[GAM] MnAl2SnO6 [R3]: maximum atom-resolved spin moment = 4.563 Bohr magnetons